First-principles data

Q: What does rigid-ion Morse (force field) give for Sr2TiSnO6 in I4/m (remark: doubtful: the cell and its end members may not have kept one structure)?
A: The energy of mixing from SrTiO3 and SrSnO3 in the I4/mcm structure is -0.934 meV/atom.

Q: What does DFT-PBEsol give for ScCuIn in P6₃/mmc, No. 194 (remark: without LO-TO splitting)?
A: The highest zone-center phonon frequency is 260 cm-1.

Q: What does r2SCAN+D3(BJ) give for LaSb2O4Br in P4/mmm (remark: without LO-TO splitting)?
A: The highest zone-center phonon frequency is 528 cm-1.

Q: What does DFT-PBEsol give for MgSO4 in F-43m?
A: The computed band gap is 5.43 eV.

Q: What does HISS+SOC give for ZrCu5 in P6/mmm?
A: The computed band gap is 0.00 eV.

Q: What does DFT-HSE06 give for Mn₂RuC₆As₆ in P3̄1m, No. 162?
A: The volume is 22.7 Å³/atom.

Q: What does HISS give for TiN (+1.2% (111) biaxial strain)?
A: The computed band gap is 0.00 eV.
Measurements on unstrained TiN (rock-salt (B1), Fm-3m) find a band gap of 0 eV (a metal, no gap).

Task: estimate the TPSS result for LaNbO₄ in P4/nbm, No. 125 (remark: doubtful: it includes the strain energy of another functional's geometry).
Answer: formation energy -3.16 eV/atom

Q: What does DFT-PBEsol give for Ca₂BiNbO₆ in C2/m, No. 12?
A: The lowest optical phonon at the zone centre (negative if imaginary) is -78.16 cm⁻¹, the mean electronic relative permittivity is 6.083 and the long-wavelength refractive index (mean over directions) is 2.466.

Q: What does DFT (LDA) give for Al₅P₂AsSb₂ in I4̄m2, No. 119?
A: The mean electron effective mass is 0.31 m_e.

Task: estimate the DFT (LDA) result for BaSrCaRuO₆ in I4̄, No. 82 (remark: doubtful: it includes the strain energy of another functional's geometry).
Answer: energy of mixing from Ba2CaRuO6 and Sr2CaRuO6 in the I4/m structure 8.980 meV/atom

Q: What does DFT-PBEsol give for RbMgAgTe₂ in I4̄m2, No. 119?
A: The formation energy is -0.75 eV/atom.

Task: estimate the DFT-r2SCAN result for Mn2N in P63/mmc (remark: without LO-TO splitting).
Answer: highest zone-center phonon frequency 580 cm-1

Q: What does DFT-PBEsol give for RbMoSO₆ in P312, No. 149?
A: The net magnetic moment is 0.03 μB/atom.

Q: What does DFT (LDA) give for CoSn2I6 in C2/m?
A: The largest spin moment on one atom is 2.253 μB.

Task: estimate the DFT-PBEsol result for LiSn2I5 in C2 (-1% uniaxial strain along [100]).
Answer: energy relative to the unstrained cell 0.226 meV/atom and uniaxial stress, positive in tension -0.193 GPa